First-principles data

An O atom (of a hydroxyl; neighbours Zn at 2.08 Å (which has 4 O), In at 2.21 Å (6 O), In at 2.47 Å (6 O); H at 0.976 Å; 0.98 Å from the defect) at an O vacancy holding two H (charge +2; as one H on metal and a hydroxyl; the missing O was bonded to 1 In, 1 Ga and 1 Zn; nearest metals Ga at 1.6 Å, Zn at 2.0 Å, Zn at 3.0 Å, In at 3.0 Å and In at 3.6 Å) in low-density non-crystalline InGaZnO4 (mass density 5.24 g/cm³) was studied in LAK ΔSCF on r2SCAN geometries (remark: a learned potential made the glass; without the cell's charged background, about 0.2 eV higher per unit of positive charge), where its core-level O 1s binding-energy shift (relative to its element's mean in the defect-free film) equals 2.02 eV.